{"formula": "amorphous HfO2 with 6.7 OH per 100 Å² of surface", "case": "H2O adsorbed on a full inhibitor layer of aniline (bound by aniline + OH* → C6H6N* + H2O; 4.2 per nm²), 1.19 nm² supercell, gas pressure 10 Pa", "xc": "transition-state theory on optB88-vdW//r2SCAN+rVV10", "remark": "r2SCAN+rVV10 missed its lab check on layers' densities and losses; one patch of a glass that a learned potential made", "log10 of the equilibrium fractional coverage by the intact molecule, ignoring reactions (250 °C)": -3.4}